Computed values

## C$_2$H$_5$ on Ru(10$\bar{1}$1)
RPBE//rev-vdW-DF2 results
remark: the same calculation in rev-vdW-DF2 missed its lab check
ΔE$_f$ [CH$_4$(g)/H$_2$(g) reference]: 1.43 eV

## SiClI$_3$* → SiI$_3$* + Cl* on the Si-terminated tetragonal WSi$_2$(112) surface
r²SCAN+rVV10//rev-vdW-DF2 results
remark: the same calculation in rev-vdW-DF2 missed its lab check; an adsorbate has partly split
energy barrier for the surface reaction from the adsorbed initial state: 0.50 eV